First-principles data

Within DFT-r2SCAN, triclinic AuSi7C8 in P1 (intermediate pair configuration) is found to have a shortest Au–Au distance of 4.532 Å.
Within DFT-r2SCAN, Ti2Fe2Co7Au in Cm (close pair) (remark: doubtful) is found to have a shortest Au–Au distance of 2.627 Å.
monoclinic Pt16Au2Ag9 in C2/m (pair in the far arrangement) was studied in DFT-r2SCAN, where its shortest Au–Au distance equals 4.890 Å.
Within DFT-HSE06, monoclinic Y7AuO12 in C2/c (pair in the far arrangement) is found to have a shortest Au–Au distance of 5.274 Å.
SrNi10Au2B6 in P1 (close pair) was studied in DFT-r2SCAN, where its shortest Au–Au distance equals 2.696 Å.
triclinic Ag9AuSn4 in P-1 (near configuration) was studied in DFT-r2SCAN, where its shortest Au–Au distance equals 2.980 Å.